Q: What does r2SCAN+rVV10 give for Tl4ErY3S8 [R-3m]?
A: The formation enthalpy is -1.74 eV per atom.

Task: estimate the DFT-r2SCAN result for TaMnPd₆ [#123].
Answer: formation enthalpy -0.48 eV per atom

Task: estimate the DFT-r2SCAN result for CaAc2ZrO6 [P21/c].
Answer: formation enthalpy -3.65 eV per atom

Q: What does r2SCAN+rVV10 give for PtRhTe₆ [#148]?
A: The formation enthalpy is -0.27 eV per atom.

Task: estimate the DFT-r2SCAN result for MgSc₆S₈ [#225].
Answer: formation enthalpy -2.11 eV per atom

Q: What does DFT-r2SCAN give for Sr₂YNi₉ [#166]?
A: The formation enthalpy is -0.08 eV per atom.

Task: estimate the DFT-r2SCAN result for YRhIr2B2 [Cmmm].
Answer: formation enthalpy -0.77 eV per atom

Q: What does DFT-r2SCAN give for Ca₅Sn₄ [#62]?
A: The formation enthalpy is -0.73 eV per atom.